DFT (r2SCAN) gives a Sb dopant on a Ti site in Ti2ZrN4 [Cmcm, orthorhombic] (12.5% Sb doping) an a-axis length of 2.995 Å, a b-axis length of 9.851 Å, a unit-cell parameter c of 10.01 Å, a ⟨d⟩ from the doped site to its 6 NNs of 2.103 Å and a ΔV_atom/V_atom of 1.677 %.
DFT (r2SCAN) predicts that P substituting for C in Sr2IrAuC [P4/mmm] (1 in 6) has an a-axis length of 5.545 Å, a unit-cell parameter c of 3.914 Å, a ⟨d⟩ from the doped site to its 2 NNs of 2.226 Å and a ΔV_atom/V_atom of 4.160 %.
DFT (r2SCAN) gives a W dopant on a Sc site (site 2 of 2) in Sc4ZnC2Bi [P-6m2, hexagonal] (1/16 substitution) an a-axis length of 3.375 Å, a unit-cell parameter c of 14.31 Å, a ⟨d⟩ from the doped site to its 3 NNs of 2.060 Å and a ΔV_atom/V_atom of -2.365 %.
DFT (r2SCAN) gives Mg substituting for Ge (4-fold site) in titanite-type CaGe2O5 [C2/c] (25% Mg) an a-axis length of 6.740 Å, a b-axis length of 8.945 Å, a unit-cell parameter c of 7.180 Å, a ⟨d⟩ from the doped site to its 4 NNs of 1.904 Å and a ΔV_atom/V_atom of 5.806 %.
r2SCAN+D3(BJ) gives a Br dopant on a Se site in MoTaS3Se [R3m, rhombohedral] (1/4 substitution) an a-axis length of 3.283 Å, a unit-cell parameter c of 36.36 Å, a ⟨d⟩ from the doped site to its 3 NNs of 2.596 Å and a ΔV_atom/V_atom of -1.224 %.
DFT (r2SCAN) predicts that a Sn dopant on a Co site in Co2B [I4/mcm, tetragonal] (1/16 substitution) has an a-axis length of 5.020 Å, a unit-cell parameter c of 4.267 Å, a ⟨d⟩ from the doped site to its 15 NNs of 2.560 Å and a ΔV_atom/V_atom of 4.191 %.
DFT (r2SCAN) predicts that a Mo dopant on a Cr site in Rh3Cr [Pm-3m, cubic] (1/8 substitution) has an a-axis length of 3.791 Å, a ⟨d⟩ from the doped site to its 12 NNs of 2.683 Å and a ΔV_atom/V_atom of 0.428 %.
DFT (r2SCAN) gives Ta2W3 [R-3m] an a-axis length of 4.526 Å and a unit-cell parameter c of 14.05 Å.